DFT results

r2SCAN predicts that GaMgRhTi (F-43m) has a high-frequency dielectric constant of 21.5, an ε_ion of 16.5, a refractive index of 4.64, a linear birefringence of 0.000, an optical reflectivity at photon energies below Eg of 0.417 and an αel of 12.4 Å³ per formula unit. HSE06 predicts that IrMgO6Sr2 (I4/m) has a high-frequency dielectric constant of 5.20, a refractive index of 2.28, a linear birefringence of 0.035, an optical reflectivity at photon energies below Eg of 0.152 and an αel of 17.0 Å³ per formula unit. r2SCAN gives RbGa3 (I-4m2) a high-frequency dielectric constant of 25.7, an ε_ion of 3.13, a refractive index of 5.07, a linear birefringence of 0.814, an optical reflectivity at photon energies below Eg of 0.449 and an αel of 21.0 Å³ per formula unit. r2SCAN+U and HSE06 predicts that Ba2CaCuCr2F14 (C2/c) has a high-frequency dielectric constant of 2.38, an ε_ion of 6.07, a refractive index of 1.54, a linear birefringence of 0.009, an optical reflectivity at photon energies below Eg of 0.046 and an αel of 20.4 Å³ per formula unit. r2SCAN predicts that CaAl2Sb2O7 (R32) has a high-frequency dielectric constant of 3.43, an ε_ion of 4.81, a refractive index of 1.85, a linear birefringence of 0.146, an optical reflectivity at photon energies below Eg of 0.089 and an αel of 19.5 Å³ per formula unit. HSE06 predicts that ferric selenate (P21/c) has a high-frequency dielectric constant of 3.44, a refractive index of 1.85, a linear birefringence of 0.031, an optical reflectivity at photon energies below Eg of 0.090 and an αel of 24.7 Å³ per formula unit. HSE06 predicts that H-type lanthanum pyrosilicate (P-1) has a high-frequency dielectric constant of 3.24, a refractive index of 1.80, a linear birefringence of 0.032, an optical reflectivity at photon energies below Eg of 0.082 and an αel of 15.2 Å³ per formula unit. Measurements on La2Si2O7 (phase not stated) find a refractive index of 1.752 (at 589 nm, least principal value). r2SCAN predicts that CaO7Si2Ti (C2) has a high-frequency dielectric constant of 3.63, an ε_ion of 12.8, a refractive index of 1.91, a linear birefringence of 0.047, an optical reflectivity at photon energies below Eg of 0.097 and an αel of 14.0 Å³ per formula unit.